DFT results

PBEsol gives vanadium incorporated on the Ta sublattice (site 1 of 2) in Ta2MnS4Se2 (space group P3m1, trigonal) (1 in 8) (remark: not the ground state; doubtful: it includes the strain energy of another functional's geometry) a substitution energy of 0.67 eV.
LDA predicts that Ge incorporated on the O sublattice (site 3 of 5) in monoclinic yttria (1 in 27) (remark: doubtful: it includes the strain energy of another functional's geometry) has a substitution energy of 10.48 eV.
LDA gives Se incorporated on the S sublattice (1-fold site) in PbN2S2 (space group P212121, orthorhombic) (1 in 16) a substitution energy of 0.37 eV.
PBEsol predicts that Bi incorporated on the Ti sublattice in LiNbO3-type magnesium metatitanate (1 in 8) has a substitution energy of 7.34 eV.
r²SCAN predicts that Sn incorporated on the Nb sublattice in Nb2O5 (niobium(V) oxide) (space group P-1, triclinic) (1 in 8) has a substitution energy of 6.15 eV.
HSE06 gives Pb incorporated on the Al sublattice (next to 6 Al, 3 Hf and 3 Nb) in Al2NbHf3C2 (space group P3m1, trigonal) (1 in 8) a substitution energy of 0.36 eV.
PET-OMat-S (machine-learned potential) predicts that Al incorporated on the Fe sublattice (8-fold site) in Fe5Ge3 (space group P63/mcm, hexagonal) (1 in 20) has a substitution energy of 0.94 eV.
optB88-vdW gives Pd incorporated on the Al sublattice in CuAlTe2 (copper aluminum telluride) (space group I-42d, tetragonal) (1 in 8) (remark: doubtful: it includes the strain energy of another functional's geometry) a substitution energy of 1.84 eV.
PBEsol predicts that Nb incorporated on the vanadium sublattice in VFrN2 (space group Fd-3m, cubic) (1 in 8) has a substitution energy of -0.07 eV.
r²SCAN+rVV10 predicts that Br incorporated on the Se sublattice (next to 6 Pb) in SnPbSe2 (space group R-3m, rhombohedral) (1 in 16) has a substitution energy of 0.04 eV.
HSE06 gives Si incorporated on the In sublattice in InKO2 (space group R-3m, rhombohedral) (1 in 7) (remark: doubtful: it includes the strain energy of another functional's geometry) a substitution energy of -0.12 eV.
r²SCAN+SOC predicts that Sn incorporated on the In sublattice (site 2 of 4) in In4N3P (space group P3m1, trigonal) (1 in 16) (remark: doubtful: it includes the strain energy of another functional's geometry) has a substitution energy of 0.84 eV.